First-principles data

monoclinic EuPO₄ (#14), neutral O vacancy (V_O) (site 4 of 4), relative to the pure elements, supercell of 24 atoms by HSE (remark: doubtful: it includes the strain energy of another functional's geometry) → formation energy 5.03 eV
hexagonal GaZnMg₁₄ (#187), neutral H in an interstitial position (Hᵢ), relative to the pure elements, supercell of 48 atoms by HSE (remark: doubtful: it includes the strain energy of another functional's geometry) → formation energy 0.25 eV
ScPd14Zn (P4/mmm), neutral Pd vacancy (site 4 of 5), 32-atom cell, from the pure elements by GGA-PBEsol → formation energy 1.38 eV
tetragonal Zn₄MoTi₅ (#123), neutral Ti vacancy (V_Ti) (site 3 of 3), relative to the pure elements, supercell of 40 atoms by r²SCAN → formation energy 3.39 eV
monoclinic SnSi₂ (#10), neutral Si vacancy (V_Si) (site 4 of 4), Si-rich environment, 24 atoms per supercell by GGA-PBEsol (remark: doubtful) → formation energy 1.05 eV
monoclinic GeSi₇C₇Sn (#8), neutral Sn on the Si site (Sn_Si) (site 2 of 7), relative to the pure elements, supercell of 48 atoms by rMS-RPBEl (remark: doubtful: it includes the strain energy of another functional's geometry) → formation energy 2.86 eV
orthorhombic AlAuCa (#62), neutral Au on the Ca site (Au_Ca), relative to the pure elements, supercell of 24 atoms by r²SCAN → formation energy 1.50 eV
tetragonal Al₄Au₃MgSr₂ (#115), neutral Au vacancy (V_Au) (4-fold site), relative to the pure elements, supercell of 30 atoms by BEEF-vdW (remark: doubtful: it includes the strain energy of another functional's geometry) → formation energy 2.56 eV
rhombohedral Zn₇S₅SeTe (#160), neutral Zn vacancy (V_Zn) (site 1 of 7), relative to the pure elements, supercell of 42 atoms by DFT-LDA (remark: doubtful: it includes the strain energy of another functional's geometry) → formation energy 3.28 eV
orthorhombic Sn₅Ge₂Si₃ (#44), neutral Sn on the Ge site (Sn_Ge) (site 2 of 2), relative to the pure elements, supercell of 30 atoms by r2SCAN+D3(BJ)-ATM (remark: doubtful: it includes the strain energy of another functional's geometry) → formation energy -0.03 eV
MnCo6P4 (P-6m2), neutral P vacancy (6-fold site), 33-atom cell, from the pure elements by r²SCAN → formation energy 2.62 eV
monoclinic InAu₄ (#12), neutral N in an interstitial position (Nᵢ), In-rich environment, 30 atoms per supercell by HSE (remark: doubtful: it includes the strain energy of another functional's geometry) → formation energy 3.74 eV